RPBE//r2SCAN+rVV10 run on Si0.5Ge0.5(100)-(2×1), with one H on each dimer atom, etch step (*Si)SiF3 + HF(g) → *SiH + SiF4(g) (HF breaking the last Si-Si back bond; once the site has reacted with 2 HF), at the Si that starts bonded to F at 1.58, F at 1.59, F at 1.59 and Si at 2.33 Å, whose 2.33 Å bond breaks, 1.22 nm² cell (remark: r2SCAN+rVV10 missed its lab check on barriers; may include the relief of strain in an etched pit; one random arrangement of the alloy) finished: reverse barrier (from the adsorbed products) = 3.08 eV